Computed values

DFT (r2SCAN) gives NbO₁₂P₃Zr (R3c, rhombohedral) a per-atom electron population of the occupied O(2p) states of 5.0 and a mean energy of the filled oxygen 2p states measured from the valence band edge of -2.79 eV.
r2SCAN+rVV10 gives Ca2NiSi (R3m) a per-atom electron population of the occupied Ni(3d) states of 9.0, a DOS-weighted average of E − E_F over occupied Ni 3d states of -1.97 eV, a per-atom electron population of the occupied Si(3p) states of 3.8 and a DOS-weighted average of E − E_F over occupied Si 3p states of -2.56 eV.
DFT (r2SCAN) predicts that Ba₃N₈O₈Si₈Sr (P1, triclinic) has a per-atom electron population of the occupied Ba(5p) states of 5.9, a mean energy of the filled barium 5p states measured from the valence band edge of -11.07 eV, a per-atom electron population of the occupied Si(3p) states of 1.1, a mean energy of the filled silicon 3p states measured from the valence band edge of -4.52 eV, a per-atom electron population of the occupied O(2p) states of 5.3 and a mean energy of the filled oxygen 2p states measured from the valence band edge of -2.39 eV.
r2SCAN+rVV10 predicts that SrCoP (P4/nmm) has a per-atom electron population of the occupied Co(3d) states of 8.0, a DOS-weighted average of E − E_F over occupied Co 3d states of -2.26 eV, a per-atom electron population of the occupied P(3p) states of 4.1 and a DOS-weighted average of E − E_F over occupied P 3p states of -4.35 eV.
DFT (r2SCAN) gives CaCo2SiAs (I4mm) a per-atom electron population of the occupied As(4p) states of 4.0 and a DOS-weighted average of E − E_F over occupied As 4p states of -4.37 eV.
DFT (r2SCAN) gives alpha-zinc silicate a per-atom electron population of the occupied Zn(3d) states of 9.9, a mean energy of the filled zinc 3d states measured from the valence band edge of -3.94 eV, a per-atom electron population of the occupied Si(3p) states of 0.9, a mean energy of the filled silicon 3p states measured from the valence band edge of -4.27 eV, a per-atom electron population of the occupied O(2p) states of 5.3 and a mean energy of the filled oxygen 2p states measured from the valence band edge of -2.85 eV.
DFT (r2SCAN) predicts that AuP₂Sc (P4/nmm, tetragonal) has a per-atom electron population of the occupied Sc(3d) states of 1.9, a DOS-weighted average of E − E_F over occupied Sc 3d states of -2.46 eV, a per-atom electron population of the occupied Au(5d) states of 9.7, a DOS-weighted average of E − E_F over occupied Au 5d states of -4.75 eV, a per-atom electron population of the occupied P(3p) states of 3.7 and a DOS-weighted average of E − E_F over occupied P 3p states of -3.22 eV.
DFT (r2SCAN) gives AsBPt₆Sr₂ (I4mm, tetragonal) a per-atom electron population of the occupied As(4p) states of 3.6 and a DOS-weighted average of E − E_F over occupied As 4p states of -5.36 eV.
DFT (r2SCAN) predicts that NiZn₄ (I4/m, tetragonal) has a per-atom electron population of the occupied Ni(3d) states of 9.1, a DOS-weighted average of E − E_F over occupied Ni 3d states of -1.87 eV, a per-atom electron population of the occupied Zn(3d) states of 10 and a DOS-weighted average of E − E_F over occupied Zn 3d states of -7.93 eV.
DFT (r2SCAN) gives PaNpO6 (I4/mmm) a per-atom electron population of the occupied Pa(6d) states of 1.5, a mean energy of the filled protactinium 6d states measured from the valence band edge of -3.05 eV, a per-atom electron population of the occupied Pa(5f) states of 1.5, a mean energy of the filled protactinium 5f states measured from the valence band edge of -1.78 eV, a per-atom electron population of the occupied Np(6d) states of 1.6 and a mean energy of the filled neptunium 6d states measured from the valence band edge of -3.52 eV.
DFT (r2SCAN) gives Au₅Cu₄In (P4/mmm, tetragonal) a per-atom electron population of the occupied In(5p) states of 2.4 and a DOS-weighted average of E − E_F over occupied In 5p states of -4.40 eV.
DFT (r2SCAN) predicts that CuInScZn (F4̄3m, cubic) has a per-atom electron population of the occupied Sc(3d) states of 2.2, a DOS-weighted average of E − E_F over occupied Sc 3d states of -2.30 eV, a per-atom electron population of the occupied Cu(3d) states of 9.7, a DOS-weighted average of E − E_F over occupied Cu 3d states of -3.58 eV, a per-atom electron population of the occupied Zn(3d) states of 9.9 and a DOS-weighted average of E − E_F over occupied Zn 3d states of -8.13 eV.
DFT (r2SCAN) predicts that Co₃CuGa₄ (P4/mmm, tetragonal) has a per-atom electron population of the occupied Co(3d) states of 8.0, a DOS-weighted average of E − E_F over occupied Co 3d states of -1.79 eV, a per-atom electron population of the occupied Cu(3d) states of 9.7, a DOS-weighted average of E − E_F over occupied Cu 3d states of -3.91 eV, a per-atom electron population of the occupied Ga(4s) states of 1.1 and a DOS-weighted average of E − E_F over occupied Ga 4s states of -7.78 eV.
DFT (r2SCAN) gives Pd6Au5In (Immm) a per-atom electron population of the occupied Pd(4d) states of 9.4, a DOS-weighted average of E − E_F over occupied Pd 4d states of -2.21 eV, a per-atom electron population of the occupied Au(5d) states of 9.7, a DOS-weighted average of E − E_F over occupied Au 5d states of -3.91 eV, a per-atom electron population of the occupied In(5s) states of 1.1 and a DOS-weighted average of E − E_F over occupied In 5s states of -6.26 eV.
DFT (r2SCAN) gives YIrGa (Pnma) a per-atom electron population of the occupied Y(4d) states of 2.0, a DOS-weighted average of E − E_F over occupied Y 4d states of -2.55 eV, a per-atom electron population of the occupied Ir(5d) states of 8.1, a DOS-weighted average of E − E_F over occupied Ir 5d states of -2.54 eV, a per-atom electron population of the occupied Ga(4s) states of 1.2 and a DOS-weighted average of E − E_F over occupied Ga 4s states of -6.99 eV.
DFT (r2SCAN) gives Heusler TmAu2In (Fm-3m) a per-atom electron population of the occupied In(5p) states of 2.5 and a DOS-weighted average of E − E_F over occupied In 5p states of -3.31 eV.
DFT (r2SCAN) gives Fe2Co4Zn2C (I4/mmm) a per-atom electron population of the occupied C(2p) states of 3.6 and a DOS-weighted average of E − E_F over occupied C 2p states of -5.55 eV.
DFT (r2SCAN) predicts that BaCrFSe₂ (P2₁/m, monoclinic) has a per-atom electron population of the occupied F(2p) states of 5.6 and a mean energy of the filled fluorine 2p states measured from the valence band edge of -5.67 eV.
DFT (r2SCAN) gives Au₄GaZn (Cmc2₁, orthorhombic) a per-atom electron population of the occupied Ga(4p) states of 2.4 and a DOS-weighted average of E − E_F over occupied Ga 4p states of -4.06 eV.
r2SCAN+rVV10 gives Br₅CdCsK₂ (I4/mcm, tetragonal) a per-atom electron population of the occupied Br(4p) states of 5.7 and a mean energy of the filled bromine 4p states measured from the valence band edge of -1.52 eV.
DFT (r2SCAN) predicts that La₂O₄Sr (Pnma, orthorhombic) has a per-atom electron population of the occupied La(5d) states of 1.2, a mean energy of the filled lanthanum 5d states measured from the valence band edge of -1.76 eV, a per-atom electron population of the occupied La(4f) states of 0.2, a mean energy of the filled lanthanum 4f states measured from the valence band edge of -0.90 eV, a per-atom electron population of the occupied O(2p) states of 4.9 and a mean energy of the filled oxygen 2p states measured from the valence band edge of -1.21 eV.
DFT (r2SCAN) predicts that CaF₈Li₂Pb (I4̄, tetragonal) has a per-atom electron population of the occupied Pb(6s) states of 0.8, a mean energy of the filled lead 6s states measured from the valence band edge of -5.92 eV, a per-atom electron population of the occupied Pb(6p) states of 0.7, a mean energy of the filled lead 6p states measured from the valence band edge of -2.94 eV, a per-atom electron population of the occupied F(2p) states of 5.7 and a mean energy of the filled fluorine 2p states measured from the valence band edge of -1.22 eV.
DFT (r2SCAN) gives PPd₃Sb (P2₁/c, monoclinic) a per-atom electron population of the occupied P(3p) states of 3.5 and a DOS-weighted average of E − E_F over occupied P 3p states of -5.18 eV.
DFT (r2SCAN) predicts that La2Ag3AuZn4 (P-4m2) has a per-atom electron population of the occupied Au(5d) states of 9.7, a DOS-weighted average of E − E_F over occupied Au 5d states of -4.87 eV, a per-atom electron population of the occupied Zn(3d) states of 10 and a DOS-weighted average of E − E_F over occupied Zn 3d states of -7.49 eV.